Calculated properties

| Crystal | Space group | Method | Shear modulus (VRH average) [GPa] | Young's modulus E in the Hill approximation [GPa] |
|---|---|---|---|---|
| orthorhombic Ti2TaN3 | Immm, #71 | SevenNet-l3i5 (machine-learned potential) | 104.5 | 280.6 |